Computed values

Ba2GeO4 (I4/mmm), (001) surface, 6.5 Å film; HSEsol; calculated direct band gap: 3.322 eV